DFT results

Q: What does DFT (PBEsol) give for BaSrAu2S2F2 [P4mm]?
A: The calculated band gap is 0.42 eV.

Task: estimate the HISS result for Mg$_3$Y$_2$Lu$_2$Co$_2$ [Pm, No. 6].
Answer: density of states within about 0.4 eV of the Fermi level 0.554 states/eV per atom

Task: estimate the SCAN result for RuAl2 [I4/mmm] (+0.75% biaxial strain in the (100) plane).
Answer: volume 13.7 Å³ per atom

Task: estimate the HSE12 result for MgSiB4 [P6/mmm] (on the lattice of MgAlB4).
Answer: calculated band gap 0.00 eV